Simulation summary

[DD-PBE0 on HSE06 geometries] 3C-SiC, Si_{i}, 3C polytype, charge +3, spin 1/2, about C3v symmetry, nucleus: Si with 4 C at 1.81 to 2.01 Å and 1 Si at 2.40 Å, 2.4 Å from the atom with the most spin, mean of 3 alike (remark: the cell is far too small for this state; the isotropic part lacks core polarization): ²⁹Si isotropic hyperfine coupling constant = -5.44 MHz, axial spin-dipolar term b of the ²⁹Si A-tensor (A∥ = a_iso + 2b) = -2.75 MHz
[DD-PBE0 on HSE06 geometries] Si2N2O (Cmc21), F_{O}–Al_{Si} pair, charge -1, spin 1/2, about C1 symmetry, nucleus: Si with 3 N at 1.75 to 1.78 Å and 1 F at 1.93 Å, with the most spin (remark: this charge is never the stable one; the isotropic part lacks core polarization): ²⁹Si isotropic hyperfine coupling constant = -683 MHz, axial spin-dipolar term b of the ²⁹Si A-tensor (A∥ = a_iso + 2b) = -41.7 MHz
[PBEsol on HSE06 geometries] β-Si3N4 (P63/m), Ir_{i}, charge 0, spin 1/2, about C1 symmetry, nucleus: Si with 4 N at 1.72 to 1.77 Å, 2.69 Å from the atom with the most spin (remark: the isotropic part lacks core polarization): ²⁹Si isotropic hyperfine coupling constant = 1.26 MHz, axial spin-dipolar term b of the ²⁹Si A-tensor (A∥ = a_iso + 2b) = -0.37 MHz
[HSE06] diamond cubic Si (Fd-3m), Sn_{Si}–Au_{Si} pair, charge +1, spin 1, about C3v symmetry, nucleus: Si with 4 Si at 2.36 to 2.37 Å, 5.73 Å from the atom with the most spin, mean of 3 alike (remark: the ground state is unsure; the isotropic part lacks core polarization): ²⁹Si isotropic hyperfine coupling constant = -5.80 MHz, axial spin-dipolar term b of the ²⁹Si A-tensor (A∥ = a_iso + 2b) = -1.69 MHz
[DD-PBE0 on HSE06 geometries] HfSiO4 (I41/amd), Si_{Hf}–Al_{Si} pair, charge 0, spin 1/2, about C1 symmetry, nucleus: Si with 4 O at 1.57 to 1.64 Å, 2.77 Å from the atom with the most spin (remark: a lower, rearranged state exists; the isotropic part lacks core polarization): ²⁹Si isotropic hyperfine coupling constant = 16.5 MHz, axial spin-dipolar term b of the ²⁹Si A-tensor (A∥ = a_iso + 2b) = 0.60 MHz
[DD-PBE0 on HSE06 geometries] quartz (SiO2) (P3221), K_{i}–Ga_{Si} pair, charge +1, spin 1/2, about C1 symmetry, nucleus: Si with 4 O at 1.60 to 1.62 Å, 3.53 Å from the atom with the most spin (remark: HSE06, which gave the structure, may spread the hole too far; the isotropic part lacks core polarization): ²⁹Si isotropic hyperfine coupling constant = 5.78 MHz, axial spin-dipolar term b of the ²⁹Si A-tensor (A∥ = a_iso + 2b) = -0.32 MHz
[DD-PBE0 on HSE06 geometries] α-Al2O3, Si_{Al}–Mg_{Al} pair, charge -1, spin 1/2, about C1 symmetry, nucleus: Si with 3 O at 1.69 to 1.74 Å, part of the defect and with the most spin (remark: this charge is never the stable one; the isotropic part lacks core polarization): ²⁹Si isotropic hyperfine coupling constant = -2526 MHz, axial spin-dipolar term b of the ²⁹Si A-tensor (A∥ = a_iso + 2b) = -50.3 MHz
[PBEsol on HSE06 geometries] zinc-blende SiGe, Au_{Si}, an ordered alloy, charge 0, spin 1/2, about Cs symmetry, nucleus: Si with 4 Ge at 2.38 to 2.41 Å, 2.38 Å from the atom with the most spin, mean of 2 alike (remark: not the lowest state that a search found; the ground state is unsure; sensitive to the k-mesh; the isotropic part lacks core polarization): ²⁹Si isotropic hyperfine coupling constant = -11.9 MHz, axial spin-dipolar term b of the ²⁹Si A-tensor (A∥ = a_iso + 2b) = -3.62 MHz
[PBEsol on HSE06 geometries] HfZrO4 (Pc), Si_{Hf}–F_{O} pair, polar orthorhombic phase, Hf and Zr in alternate (001) planes, charge 0, spin 1/2, on the O site with 2 Hf and 1 Zr at a mean 2.11 Å, about C1 symmetry, nucleus: Si with 3 O at 1.68 to 1.72 Å, part of the defect and with the most spin (remark: this charge is never the stable one; the isotropic part lacks core polarization): ²⁹Si isotropic hyperfine coupling constant = -1543 MHz, axial spin-dipolar term b of the ²⁹Si A-tensor (A∥ = a_iso + 2b) = -51.0 MHz